Simulation summary

[HSE06-D3(BJ)//r2SCAN+rVV10 with a CCSD(T) cluster correction] a-SiO2 with 4.1 Si-CH3 groups/nm², etch step (*O)3Si(CH3) + HF(g) + H2O(g) → (*O)2SiF(CH3) + *OH + H2O(g) (HF breaking the Si-O back bond, with H2O as the proton's relay), Si site with initial Si-O bond lengths of 1.62, 1.64 and 1.67 Å and Si-C of 1.85 Å, cleavage of the 1.62 Å bond, 1.45 nm² surface cell (remark: not checked against measurements; a better way to the gas may need less; may include the release of crowding strain; one patch of a glass that a learned potential made; one site of one small amorphous model): desorption energy of the gas-phase product = 0.47 eV